DFT results

| compound | symmetry | case | theory | remark | result |
|---|---|---|---|---|---|
| rhombohedral LiTaO3 | R3c | As_i migration, triply positive | r2SCAN | - | migration barrier (in all three dimensions) 2.96 eV |
| zinc-blende ZnS | - | Co_i migration, singly positive, unpaired electrons: 2 | RPA+ on r²SCAN's orbitals | this method missed its lab check | migration barrier (in all three dimensions) 0.66 eV |
| polar orthorhombic HfO2 | - | P_i migration, net charge +5 | RPA+ on HSE06's orbitals | r2SCAN's value in the smaller cell, where this and the later corrections are taken, differs from the larger cell's by 0.23 eV; this method missed its lab check | migration barrier (along [0 0 1]) 1.48 eV |
| fcc Ir | Fm-3m | F_i migration | r2SCAN | - | migration barrier (in all three dimensions) 1.58 eV |
| zircon-type HfSiO4 | I41/amd | vacancy-assisted diffusion of substitutional S on O sites, doubly positive | r2SCAN | - | migration barrier (in all three dimensions) 2.47 eV |
| zinc-blende BN | - | In_i migration, singly positive | RPA+ on r²SCAN's orbitals | this method missed its lab check | migration barrier (in all three dimensions) 6.63 eV |
| zinc-blende AlAs | - | H_i migration, singly positive | HSE06 | - | migration barrier (in all three dimensions) 0.55 eV |
| GaAs | F-43m | P migration by the vacancy mechanism, zinc-blende, on As's site, paired with a vacancy of As, charge -1 | HSE06 | - | migration barrier (in all three dimensions) 2.39 eV; top of the highest hop in which the guest moves 2.39 eV |
| rock-salt CsF | - | F vacancy migration, singly positive | RPA+ on r²SCAN's orbitals | - | migration barrier (one hop, over the shortest distance, 4.25 Å) 0.53 eV |
| monoclinic ZrO2 | - | vacancy-assisted diffusion of substitutional F on O sites, triply positive | RPA+ on r²SCAN's orbitals | The guest and the vacancy have formal charges of one sign, so they may repel, and be kept together only by the definition; this method missed its lab check | migration barrier (within the (1 0 0) plane) 1.27 eV |
| bixbyite In2O3 | - | Sb_i migration, net charge +5 | RPA+ on HSE06's orbitals | In r2SCAN a form with the displaced host atom further from the guest, or the host further rearranged, lies up to 1.4 eV below the lowest compact form; r2SCAN's value in the smaller cell, where this and the later corrections are taken, differs from the larger cell's by 0.22 eV; this method missed its lab check | migration barrier (in all three dimensions) 1.70 eV |
| 4H-SiC | - | vacancy-assisted diffusion of substitutional B on Si sites, net charge 0, unpaired electrons: 1 | RPA+ on r²SCAN's orbitals | The program warned of lost_moment; this method missed its lab check | migration barrier (within the (0 0 1) plane) 7.18 eV |